| Formula | Space group | Theory | Magnetic moment [Bohr magnetons per atom] |
|---|---|---|---|
| FePt2Cd | I4/mmm | DFT (r2SCAN) | 1.0 |
| Bi2Ni9Se2S6 | Pmmm | DFT (r2SCAN) | 0.0 |
| Ti6CN3 | P21/m | DFT (r2SCAN) | 0.0 |
| Ru3Zn | Pbcm | DFT (r2SCAN) | 0.0 |
| dipotassium trimolybdate | C2/c, #15 | DFT (r2SCAN) | 0.0 |
| ThCd3P2Se2 | R3m | r²SCAN+rVV10 | 0.0 |
| AuPt2Ti5C4 | P-3m1, #164 | DFT (r2SCAN) | 0.0 |
| PtAc6I10 | P-1, #2 | r²SCAN+rVV10 | 0.0 |
| Ir17Y6 | P-6m2, #187 | DFT (r2SCAN) | 0.0 |
| BeLu2SiO6 | P2_1/c, #14 | DFT (r2SCAN) | 0.0 |
| Ba5Sb4Te3 | I4/mmm | r²SCAN+rVV10 | 0.0 |
| Hf4NbC4N | Imm2 | DFT (r2SCAN) | 0.0 |